Simulation summary

ZnCr2(11-20) surface [P-3m1] by r2SCAN → surface formation energy 1.60 J/m²
CsCl-type cesium iodide(211) surface by r2SCAN → surface formation energy 0.14 J/m²
ZnMn3Nb3Si2(121) surface [Pnma] by r2SCAN → surface formation energy 2.09 J/m²
Ta5Ni6Sn6 [Cm], (010) surface, no spin by r2SCAN → surface formation energy 1.88 J/m²
LiBe4H5(BH4)4 [I4], (110) surface by r2SCAN (remark: perhaps lowered by a distortion) → surface formation energy 0.07 J/m²
Cr5Te6 [P-31m], (10-10) surface by r2SCAN → surface formation energy 0.49 J/m²
Al2Mg2C2S(01-15) surface [R-3m] by r2SCAN+rVV10 → surface formation energy 1.23 J/m²
NiPd2Zn [Fm-3m], (213) surface by r2SCAN → surface formation energy 1.68 J/m²